DFT results

PET-OMat-S (machine-learned potential) run on In6TeS5, isolated sheet (remark: doubtful: the cell and its end members may not have kept one structure) finished: E_mix (reference: InTe and InS sheets of the same type) = 7.669 meV/atom
r²SCAN+D3(BJ) run on ordered InTe0.5S0.5, isolated sheet (remark: doubtful: it includes the strain energy of another functional's geometry) finished: E_mix (reference: InTe and InS sheets of the same type) = 18.72 meV/atom
GGA-PBEsol run on In6Te5S, isolated sheet (remark: doubtful: the cell and its end members may not have kept one structure) finished: E_mix (reference: InTe and InS sheets of the same type) = 7.845 meV/atom